PBE+D3(BJ) run on WMoS4 in R3m, +1.5% uniaxial strain along [1-100] finished: mean transverse strain ε_trans = -0.313 %
rev-vdW-DF2 run on h-BN in P63/mmc, +1.6% uniaxial strain along [1-100] finished: lowest zone-center optical phonon frequency (negative if imaginary) = 33.29 cm-1
DFT (r2SCAN) run on Ge2HfN8Si3 in C2, #5, -3% biaxial strain in the (001) plane finished: volume = 10.4 Å³ per atom
PET-OMat-S (machine-learned potential) run on CGe3Si3Sn in Cm, #8, +1.5% biaxial strain in the (100) plane, other dimensions held finished: energy difference ΔE with respect to the unstrained lattice = 5.492 meV/atom, mean in-plane normal stress in the tension-positive convention = 2.808 GPa